Simulation summary

We ran DSH on Te2Se [P63mc] (+3% uniaxial strain along [1-100]) and found that its calculated minimum direct band gap is 0.801 eV.

We ran LC-ωPBE on Al6P3AsSb2 [P3m1] and found that its calculated minimum direct band gap is 5.381 eV.

We ran GW (G0W0 from HSE06) on Ga3Al2AsSb4 [Imm2] (-0.75% uniaxial strain along [010]) and found that its calculated minimum direct band gap is 1.290 eV.

When ordered Cd0.5Zn0.5S [R3m] (-2.4% uniaxial strain along [0001]) is calculated with PBEsol, the calculated minimum direct band gap is 1.322 eV.

We ran HSE06 on Ca3PBr3 [Pm-3m] (-1% uniaxial strain along [001]) and found that its calculated minimum direct band gap is 2.475 eV.

We ran DD-r2SCANH on PbBiO2F [P21/m] (-0.75% uniaxial strain along [001]) and found that its calculated minimum direct band gap is 4.205 eV.

When tialite (aluminium titanate) (+1.5% biaxial strain in the (100) plane, other dimensions held) is calculated with r2SCAN, the calculated minimum direct band gap is 3.708 eV.

We ran OFR2 on 10H-SiC [P3m1] and found that its calculated minimum direct band gap is 3.161 eV. Measurements on SiC (cubic, F-43m) find a smallest direct gap of 6.0 eV (300 K).